{"formula": "Al(111) (clean surface)", "case": "Cl atom (bonded to Al of the surface) of reacted Si2Cl6 (split into Cl5Si2 (on Al) and Cl (on Al)), adsorbate coverage of 0.91 per nm²", "xc": "r2SCAN ΔSCF on r2SCAN+rVV10 geometries", "remark": "not checked against measurements; other products may be lower", "core-level Cl 2p3/2 binding-energy shift (relative to Cl bonded to Si in gaseous Si2Cl6, after adding the adsorbate-free surface's work function) [eV]": -4.22, "initial-state part of the Cl 2p3/2 shift (relative to Cl bonded to Si in gaseous Si2Cl6, after adding the adsorbate-free surface's work function) [eV]": -1.72, "final-state (screening) part of the Cl 2p3/2 shift (relative to Cl bonded to Si in gaseous Si2Cl6, after adding the adsorbate-free surface's work function) [eV]": -2.50}